Calculated properties

| Formula | Space group | System | Functional | Remark | Mean electron effective mass [electron masses] |
|---|---|---|---|---|---|
| triclinic P8TeSe11 | No. 1 | - | DFT (LDA) | - | 0.92 |
| ZrSi5N8 | F-43m | - | GLLB-SC | - | 0.55 |
| rhombohedral HgNiF6 | No. 148 | - | TASK | doubtful | 5.03 |
| tetragonal PtF4 (platinum(IV) fluoride) | No. 109 | uniaxial strain ∥ [110]: +1.5%, transverse dimensions constant | BLYP | doubtful | 4.32 |
| triclinic Hg2Zn3MgS6 | No. 1 | - | AM05 | - | 0.15 |
| Ruddlesden-Popper dibarium stannate | No. 139 | P = 3 GPa | WC | - | 0.38 |
| orthorhombic TiLa2GeO7 | No. 36 | shear strain of +4.5% between the [001] and [100] directions | DFT-r2SCAN | doubtful | 2.51 |
| Ba3CaPb2O8 | P-3m1 | - | HLE17 | - | 0.59 |
| double perovskite TaLa2NaO6 | - | shear strain of +1.5% between the [010] and [001] directions | DFT-PBEsol | doubtful | 2.42 |
| anti-La2O3-type trimagnesium dinitride | - | (11-20) in-plane biaxial strain of +3%, no out-of-plane cell relaxation | DFT-r2SCAN | - | 0.18 |
| monoclinic C6Cl4S6Ru2 | No. 12 | P = 2 GPa | rVV10 | - | 0.85 |
| monoclinic Al3GaAs2P2 | No. 6 | - | DFT-r2SCAN | doubtful | 0.34 |
| InGa3Al4N8 | P3m1 | at 6 GPa | DFT-PBEsol | - | 0.32 |
| monoclinic AgNCO | No. 8 | - | LDA+U | - | 1.10 |
| orthorhombic NbCs3Se2Te2 | No. 42 | - | DFT-PBEsol | - | 0.93 |
| orthorhombic SrSnO3 (strontium tin oxide) | No. 74 | - | mBJ | - | 0.37 |
| rhombohedral PbGeS2O8 | No. 166 | - | DFT-PBEsol | - | 0.68 |
| tetragonal HgI (dimercury diiodide) | No. 139 | P = 0.5 GPa | HSE06+D3 | - | 0.20 |
| trigonal Al2Ga6Se5S3 | No. 156 | +3% (0001) biaxial strain | rev-vdW-DF2 | - | 0.12 |
| rhombohedral CoCsS2 | No. 160 | - | MVS | doubtful | 0.65 |
| rhombohedral TiLiNaTeO6 | No. 146 | - | WC | doubtful | 1.11 |
| trigonal Zn2CdMgO4 | No. 156 | - | DFT-r2SCAN | - | 0.22 |
| monoclinic CdPb2S2Se | No. 5 | - | DFT-r2SCAN | doubtful | 0.25 |
| V2MoO8 | Cmm2 | +1.5% uniaxial strain along [100], other dimensions held | DFT-PBEsol | - | 0.91 |